Simulation summary

Task: estimate the ωB97M-V//ωB97X-D3(BJ) result for the gas-phase dissociation ZnCl(Me-amd)⁻ → ZnCl⁻ + Me-amd (Me-amd: N,N'-dimethylacetamidinato) (remark: not checked against measurements).
Answer: dissociation energy at 0 K 1.63 eV

Q: What does ωB97M-V//ωB97X-D3(BJ) give for the gas-phase dissociation ZrH2Cl2⁺ (rearranged) → ZrH2Cl + Cl⁺ (remark: not checked against measurements; a structure keeps a stray imaginary mode)?
A: The dissociation energy at 0 K is 9.76 eV.

Q: What does ωB97M-V//ωB97X-D3(BJ) give for the gas-phase dissociation GaH2(NMe2)⁺ → GaH(NMe2)⁺ + H (remark: not checked against measurements)?
A: The dissociation energy at 0 K is 2.16 eV.

Q: What does ωB97M-V//ωB97X-D3(BJ) give for the gas-phase dissociation CH2Ph⁺ → C7H6⁺ (SMILES [CH]c1ccccc1) + H (parent molecule: benzyl radical) (remark: not checked against measurements)?
A: The dissociation energy at 0 K is 4.93 eV.